r2SCAN gives GdCo₃B₂ [P6/mmm, No. 191] a formation energy of -0.4 eV per atom.
r2SCAN predicts that LaBiMgO3(TeO3) [R3] has a formation energy of -2.1 eV per atom.